{"compound": "a-Si3N4 with 4.3 NH2/nm² and 4.3 NH/nm²", "system": "reaction N-H* + Ru(EtCp)2 → N-Ru(EtCp)* + EtCpH (Ru(EtCp)2 = bis(ethylcyclopentadienyl)ruthenium) at a full inhibitor layer of pinacolborane (bound by HBpin + H* → BC6H12O2* + H2; 1.7 per nm²), less one molecule per cell,, in-plane cell area 1.16 nm², pressure of the gas 10 Pa", "method": "transition-state theory on optB88-vdW//r2SCAN+rVV10", "remark": "not checked against measurements; its edge-sharing tetrahedra may be unusually reactive; one patch of a glass that a learned potential made; the slab has a lower form; with estimated vibrations", "common logarithm of the net per-site reaction rate in s⁻¹ at 150 °C, competition from other reactions ignored": -18.5, "common logarithm of the net per-site reaction rate in s⁻¹ at 250 °C, competition from other reactions ignored": -12.4, "common logarithm of the net per-site reaction rate in s⁻¹ at 350 °C, competition from other reactions ignored": -9.8}
{"compound": "clean Mo(110)", "system": "reaction C4H10O3P* → C4H10O2P* + O* at a full inhibitor layer of butylphosphonic acid (bound by BuPO3H2 → PC4H10O3* + ½ H2; 5.9 per nm²), in-plane cell area 1.54 nm²", "method": "transition-state theory on r2SCAN+rVV10", "remark": "this method missed its lab check on layers' densities and losses; a structure isn't fully relaxed; faster ways of decomposing weren't searched; other bonds change too; the product can fall back, so it assumes a further step that takes 1 s; the products may lie far above their lowest places; with estimated vibrations", "common logarithm of the net per-site reaction rate in s⁻¹ at 350 °C, competition from other reactions ignored": -1.1, "common logarithm of the net per-site reaction rate in s⁻¹ at 450 °C, competition from other reactions ignored": -0.7}
{"compound": "bare TiN(100)", "system": "reaction W(CO)6 → W(CO)5* + CO* at a full inhibitor layer of aniline (bound by aniline → C6H6N* + ½ H2; 4.5 per nm²), 1.78 nm² cell, gas at 10 Pa", "method": "transition-state theory on r2SCAN+rVV10", "remark": "not checked against measurements; an unconfirmed saddle; its electronic state is in doubt; the product can fall back, so it assumes a further step that takes 1 s; with estimated vibrations", "common logarithm of the net per-site reaction rate in s⁻¹ at 150 °C, competition from other reactions ignored": -26.8, "common logarithm of the net per-site reaction rate in s⁻¹ at 250 °C, competition from other reactions ignored": -24.1, "common logarithm of the net per-site reaction rate in s⁻¹ at 350 °C, competition from other reactions ignored": -22.6}
{"compound": "hydroxylated (-111) surface of monoclinic HfO2 with terminal and bridging OH coverages of 2.3 and 2.3 nm⁻², respectively", "system": "reaction Hf(NMe2)4 → Hf(NMe2)3* + NMe2* (Hf(NMe2)4 = tetrakis(dimethylamido)hafnium) at a full inhibitor layer of aniline (bound by aniline + OH* → C6H6N* + H2O; 4.6 per nm²), less one molecule per cell,, in-plane cell area 1.31 nm², pressure of the gas 10 Pa", "method": "transition-state theory on HSE06-D3(BJ)//r2SCAN+rVV10", "remark": "not checked against measurements; from a constrained structure, not a true saddle; the final products' energy is unknown; with estimated vibrations", "common logarithm of the net per-site reaction rate in s⁻¹ at 150 °C, competition from other reactions ignored": -50.3, "common logarithm of the net per-site reaction rate in s⁻¹ at 250 °C, competition from other reactions ignored": -42.3, "common logarithm of the net per-site reaction rate in s⁻¹ at 350 °C, competition from other reactions ignored": -36.9}
{"compound": "clean Cu(110)", "system": "reaction Hf(NMe2)4 → C8H23HfN4* + H* (by C-H scission; Hf(NMe2)4 = tetrakis(dimethylamido)hafnium) at a full inhibitor layer of aniline (bound by aniline → C6H6N* + ½ H2; 3.7 per nm²), less one molecule per cell,, in-plane cell area 1.08 nm², pressure of the gas 10 Pa", "method": "transition-state theory on rev-vdW-DF2//r2SCAN+rVV10", "remark": "not checked against measurements; assumes that the H is carried off; with estimated vibrations", "common logarithm of the net per-site reaction rate in s⁻¹ at 150 °C, competition from other reactions ignored": -0.1, "common logarithm of the net per-site reaction rate in s⁻¹ at 250 °C, competition from other reactions ignored": -1.2, "common logarithm of the net per-site reaction rate in s⁻¹ at 350 °C, competition from other reactions ignored": -1.8}
{"compound": "bare Ru(0001)", "system": "reaction Ru(tmm)(CO)3 → Ru(tmm)(CO)2* + CO* (Ru(tmm)(CO)3 = tricarbonyl(trimethylenemethane)ruthenium) at a full inhibitor layer of dichlorodimethylsilane (bound by SiMe2Cl2 → SiC2H5Cl2* + ½ H2; 2.5 per nm²), less one molecule per cell,, 1.57 nm² cell, gas at 10 Pa", "method": "transition-state theory on rev-vdW-DF2//r2SCAN+rVV10", "remark": "not checked against measurements; the inhibitors move aside, over an unknown barrier; with estimated vibrations", "common logarithm of the net per-site reaction rate in s⁻¹ at 150 °C, competition from other reactions ignored": 4.2, "common logarithm of the net per-site reaction rate in s⁻¹ at 250 °C, competition from other reactions ignored": 4.2, "common logarithm of the net per-site reaction rate in s⁻¹ at 350 °C, competition from other reactions ignored": 4.1}
{"compound": "bare W(110)", "system": "reaction HfCp(NMe2)3 → Hf(C5H5)(NMe2)2* + NMe2* (HfCp(NMe2)3 = (cyclopentadienyl)tris(dimethylamido)hafnium) at a full inhibitor layer of butanethiol (bound by BuSH → C4H9S* + ½ H2; 6.1 per nm²), 1.48 nm² cell, gas at 10 Pa", "method": "transition-state theory on rev-vdW-DF2//r2SCAN+rVV10", "remark": "not checked against measurements; from a constrained structure, not a true saddle; the final products' energy is unknown; with estimated vibrations", "common logarithm of the net per-site reaction rate in s⁻¹ at 150 °C, competition from other reactions ignored": -117.3, "common logarithm of the net per-site reaction rate in s⁻¹ at 250 °C, competition from other reactions ignored": -96.2, "common logarithm of the net per-site reaction rate in s⁻¹ at 350 °C, competition from other reactions ignored": -81.9}
{"compound": "Si0.5Ge0.5(100) carrying OH on the Si and H on the Ge of each dimer, alternately on either side of the row", "system": "reaction O-H* + Hf(NMe2)4 → O-Hf(NMe2)3* + HNMe2 (Hf(NMe2)4 = tetrakis(dimethylamido)hafnium) at a full inhibitor layer of (dimethylamino)trimethylsilane (bound by SiMe3(NMe2) + H* → SiC3H9* + C2H7N; 3.3 per nm²), less one molecule per cell,, in-plane cell area 1.22 nm², pressure of the gas 10 Pa", "method": "transition-state theory on HSE06-D3(BJ)//r2SCAN+rVV10", "remark": "not checked against measurements; from a constrained structure, not a true saddle; one random arrangement of the alloy; with estimated vibrations", "common logarithm of the net per-site reaction rate in s⁻¹ at 150 °C, competition from other reactions ignored": -0.8, "common logarithm of the net per-site reaction rate in s⁻¹ at 250 °C, competition from other reactions ignored": -1.9, "common logarithm of the net per-site reaction rate in s⁻¹ at 350 °C, competition from other reactions ignored": -2.6}
{"compound": "amorphous MoO3 with 4.1 OH per nm² (a model of molybdenum's native oxide)", "system": "reaction O-H* + Ru(tmm)(CO)3 → O-Ru(CO)3(tmm·H)* (Ru(tmm)(CO)3 = tricarbonyl(trimethylenemethane)ruthenium) at a full inhibitor layer of aniline (bound by aniline + OH* → C6H6N* + H2O; 2.7 per nm²), 1.46 nm² cell, gas at 10 Pa", "method": "transition-state theory on rev-vdW-DF2//r2SCAN+rVV10", "remark": "not checked against measurements; a structure isn't fully relaxed; a surface atom is drawn up, over an unknown barrier; from a constrained structure, not a true saddle; one patch of a glass that a learned potential made; the product can fall back, so it assumes a further step that takes 1 s; with estimated vibrations", "common logarithm of the net per-site reaction rate in s⁻¹ at 150 °C, competition from other reactions ignored": -16.8, "common logarithm of the net per-site reaction rate in s⁻¹ at 250 °C, competition from other reactions ignored": -16.1, "common logarithm of the net per-site reaction rate in s⁻¹ at 350 °C, competition from other reactions ignored": -15.7}
{"compound": "monoclinic ZrO2(-111), hydroxylated (4.5 bridging OH per nm²)", "system": "reaction [C4H9S]* + Zr(NMe2)4 → NMe2* + [C4H9S]Zr(NMe2)3 (Zr(NMe2)4 = tetrakis(dimethylamido)zirconium) at a full inhibitor layer of butanethiol (bound by BuSH + OH* → C4H9S* + H2O; 3.0 per nm²), less one molecule per cell,, in-plane cell area 1.33 nm², pressure of the gas 10 Pa", "method": "transition-state theory on ωB97M-V//r2SCAN+rVV10", "remark": "not checked against measurements; no saddle was found; the adsorbed product is only the whole precursor, with a bridging ligand; the products lie above the transition state; with estimated vibrations", "common logarithm of the net per-site reaction rate in s⁻¹ at 150 °C, competition from other reactions ignored": -3.5, "common logarithm of the net per-site reaction rate in s⁻¹ at 250 °C, competition from other reactions ignored": -2.1, "common logarithm of the net per-site reaction rate in s⁻¹ at 350 °C, competition from other reactions ignored": -1.2}
{"compound": "amorphous SiO2 with 4.1 OH per nm²", "system": "reaction O-[C10H23Si]* + Hf(NMe2)4 → O-Hf(NMe2)3* + [C10H23Si]NMe2 (Hf(NMe2)4 = tetrakis(dimethylamido)hafnium) at a full inhibitor layer of (dimethylamino)dimethyl(octyl)silane (bound by SiMe2(nOct)(NMe2) + H* → SiC10H23* + C2H7N; 2.8 per nm²), 1.45 nm² cell, gas at 10 Pa", "method": "transition-state theory on rev-vdW-DF2//r2SCAN+rVV10", "remark": "not checked against measurements; one patch of a glass that a learned potential made; the slab has a lower form; with estimated vibrations", "common logarithm of the net per-site reaction rate in s⁻¹ at 150 °C, competition from other reactions ignored": -32.7, "common logarithm of the net per-site reaction rate in s⁻¹ at 250 °C, competition from other reactions ignored": -27.5, "common logarithm of the net per-site reaction rate in s⁻¹ at 350 °C, competition from other reactions ignored": -23.9}
{"compound": "a-Al2O3 with an OH site density of 7.2 sites/nm²", "system": "reaction Ru(cymene)(chd) → Ru(cymene)* + chd (Ru(cymene)(chd) = (1,3-cyclohexadiene)(p-cymene)ruthenium), in-plane cell area 1.11 nm², pressure of the gas 10 Pa", "method": "transition-state theory on optB88-vdW//r2SCAN+rVV10", "remark": "r2SCAN+rVV10 missed its lab check on sticking probabilities; a lower path may exist; crowded by its periodic images; includes a surface proton's move; one patch of a glass that a learned potential made; other bonds change too; the adsorbed product is no minimum; the products lie above the transition state; the saddle may be that of another motion; the slab has a lower form", "common logarithm of the net per-site reaction rate in s⁻¹ at 150 °C, competition from other reactions ignored": -24.8, "common logarithm of the net per-site reaction rate in s⁻¹ at 250 °C, competition from other reactions ignored": -17.9, "common logarithm of the net per-site reaction rate in s⁻¹ at 350 °C, competition from other reactions ignored": -14.5, "common logarithm of the net per-site reaction rate in s⁻¹ at 450 °C, competition from other reactions ignored": -12.1}